Calculated properties

| compound | symmetry | case | theory | remark | E_surf [J m-2] | expt. |
|---|---|---|---|---|---|---|
| LaPdHg | P-62m | (10-10) surface, 13.4 Å film | rev-vdW-DF2 | doubtful: it includes the strain energy of another functional's geometry | 1.24 | - |
| Pd5Se4 | P21/c | (100) surface, 12.9 Å film | PET-OMAD-S (machine-learned potential) | - | 1.04 | - |
| Gd₂ZrO₅(001) surface | Cmcm | 10.9 Å film | r2SCAN meta-GGA | doubtful: it includes the strain energy of another functional's geometry | 1.32 | - |
| Sc₂RuBi(110) surface | P4/mmm | 4.6 Å film | DFT-LDA | doubtful: it includes the strain energy of another functional's geometry | 1.36 | - |
| InGa₃P₃Sb(11-20) surface | P3m1 | 8.1 Å film | r2SCAN+rVV10+SOC | doubtful: it includes the strain energy of another functional's geometry | 0.66 | - |
| CaLa₂ThN₄(100) surface | I4/mmm | 5.1 Å film | r2SCAN+D4 | - | 0.73 | - |
| CaO(10-11) surface | P6₃/mmc | 8.3 Å film | r2SCAN meta-GGA | - | 1.33 | CaO (Fm-3m): mean surface energy = 1.31 J/m² (heat of solution) |
| Ag6Al | R-3 | (11-20) surface, 7.6 Å film | HSE06 hybrid DFT | doubtful: it includes the strain energy of another functional's geometry | 0.96 | - |
| RhAg2F8 | C2/m | (100) surface, 14.5 Å film | HSE06 hybrid DFT | doubtful: it includes the strain energy of another functional's geometry | 0.34 | - |
| Ag3SeF2 | Immm | (010) surface, 5.2 Å film | HSE06 hybrid DFT | doubtful: it includes the strain energy of another functional's geometry | 0.20 | - |
| ZrIn₂(001) surface | I4₁/amd | 13.6 Å film | DFT-LDA | doubtful: it includes the strain energy of another functional's geometry | 1.32 | - |
| thortveitite-type Sc₂Ge₂O₇(110) surface | - | 15.4 Å film | DFT-LDA | doubtful: it includes the strain energy of another functional's geometry | 1.14 | - |